Calculations on Er2Mo2O7 [P21] with r2SCAN+U (remark: 4f moments left out; the magnetic order is undecided) yield a largest site-resolved magnetic moment of 1.08 μB, a spontaneous magnetization of 0.35 T and an energy by which FM order is favored over the best competing order of 0.0 meV per magnetic atom. With r2SCAN, we obtain for Ti3B4N [R-3m] (spin-orbit: if heavy) a r2SCAN square-wire resistivity ρ (w = 8 nm, T = 300 K, any SOC correction included) of 31.6 μΩ·cm. Calculations on CsRb2BaBi4O12 [P4/mmm] with G0W0 from r2SCAN yield a G0W0/r2SCAN relative band narrowing at E_F of -26 %, an occupied band width W_occ (G0W0 starting from r²SCAN) of 12.38 eV and a quasiparticle renormalization factor Z at E_F from G₀W₀ on top of r²SCAN of 0.61. Calculations on the (110) surface of Sc3AlO [Pm-3m] with r2SCAN+rVV10 yield a work function Φ of 2.92 eV. With r2SCAN, we obtain for BaFeN3 [Cmcm] a cell volume per atom of 15.2 Å3/atom. With HSE06, we obtain for PtRh2O5 [C2/c] a formation enthalpy of -0.64 eV atom⁻¹. Calculations on BaMg2Ga2N4 [Cm] with HSE06, of the electrons alone, at long wavelengths yield a Δn of 0.040 and a RI of 2.339. Calculations on SrSb2Te8Se2 [C2221] with HSE06 yield a calculated minimum direct band gap of 1.10 eV and a calculated band gap including spin-orbit coupling of 0.68 eV. With r2SCAN, we obtain for the Pd3PtHg4 (1 1 2) surface [I4/mmm] a work function Φ of 4.58 eV. With HSE06, we obtain for CsGaP [P42/mcm] a calculated band-gap energy of 1.04 eV. With r2SCAN, we obtain for Cr3Tc2C4 [R3m] a formation enthalpy of 0.08 eV atom⁻¹. With r2SCAN, we obtain for BeSc2TiO6 [Pnma] a compression modulus of 191 GPa. With G0W0 from HSE06 with spin-orbit coupling, we obtain for Ge2SeS [P21/m] (start: HSE06) a class margin from G₀W₀ quasiparticle energies of 0.47 eV and an E_inv (G0W0, negative for inverted bands) of 0.47 eV. With HSE06, we obtain for layered LiNbO2 a calculated minimum direct band gap of 2.41 eV. With r2SCAN+rVV10, we obtain for LaRu3C [Pm-3m] a shear modulus of 113 GPa and a Young's modulus of 288 GPa. With r2SCAN+U, we obtain for Cu2FeAlO4 [Pmn21] a frequency of the highest optical mode at q = 0 neglecting LO–TO splitting of 747 cm^-1, an IR intensity ratio I_max/ΣI of 20 %, an I_IR of the most intense line of 900 km/mol per formula unit, a volume-normalised total infrared band strength of 49.13 km/mol per Å³ and a position of the strongest IR band of 706 cm^-1.